Calculated properties

| Formula | Case | Method | Remark | Layer-resolved density of states at E_F for cation layer 7 [per eV per cation] | Layer-resolved density of states at E_F for cation layer 8 [per eV per cation] |
|---|---|---|---|---|---|
| ferroelectric Pca2_1 Hf₀.₅Zr₀.₅O₂(001) film sandwiched between Mo(110) electrodes under short-circuit conditions | 8 cation planes thick, ordered alloy, bcc Mo strained to fit the film, abrupt single-domain model, polarization counted from cubic fluorite, with 1/2 O removed for each outermost cation at its top interface, polarized toward the top interface, planes counted from the interface that the polarization points away from | r²SCAN+rVV10 | not checked against measurements | 0.023 | 0.26 |